First-principles data

Formula	Case	Theory	Remark	Arrhenius desorption activation energy of the intact molecule at 250 °C [eV]	Decadic logarithm of the molecular desorption rate constant in s⁻¹ at 150 °C	Decadic logarithm of the molecular desorption rate constant in s⁻¹ at 250 °C	Decadic logarithm of the molecular desorption rate constant in s⁻¹ at 350 °C	Decadic logarithm of the molecular desorption rate constant in s⁻¹ at 450 °C
non-crystalline Si3N4 with 4.3 surface NH2 and 4.3 surface NH per square nanometer	(1,3-cyclohexadiene)(p-cymene)ruthenium adsorbed, simulation cell cross-section 1.16 nm²	transition-state theory on rev-vdW-DF2//r2SCAN+rVV10	not checked against measurements; one patch of a glass that a learned potential made; the slab has a lower form	0.78	9.0	10.8	12.0	12.9